First-principles data

Y₄Ni₂C₅ (space group Pmm2) / DFT (r2SCAN) / γ (most stable face and termination, C-rich limit) 1.41 J/m2
ZrTiC (space group Imma), rich: C / DFT (r2SCAN) / γ (most stable face and termination, C-rich limit) 1.90 J/m2 / work function Φ for the most stable facet and termination at the C-rich limit 3.60 eV
Ti3Ta2C4 (space group C2/m), rich: C / DFT (r2SCAN) / γ (most stable face and termination, C-rich limit) 2.29 J/m2 / work function Φ for the most stable facet and termination at the C-rich limit 3.28 eV
Hf₄GaC₃ (space group P6₃/mmc) / DFT (r2SCAN) / γ (most stable face and termination, C-rich limit) 1.64 J/m2 / work function Φ for the most stable facet and termination at the C-rich limit 4.50 eV
Zr₃AlC₂ MAX phase / DFT (r2SCAN) / γ (most stable face and termination, C-rich limit) 1.82 J/m2 / work function Φ for the most stable facet and termination at the C-rich limit 4.54 eV
Zr₂InC MAX phase (space group P6₃/mmc) / DFT (r2SCAN) / γ (most stable face and termination, C-rich limit) 0.88 J/m2 / work function Φ for the most stable facet and termination at the C-rich limit 4.25 eV
α-Ta2C (space group P-3m1) / DFT (r2SCAN) / γ (most stable face and termination, C-rich limit) 3.13 J/m2 / work function Φ for the most stable facet and termination at the C-rich limit 4.95 eV
B1 TiC / DFT (r2SCAN) / γ (most stable face and termination, C-rich limit) 1.78 J/m2 / work function Φ for the most stable facet and termination at the C-rich limit 4.61 eV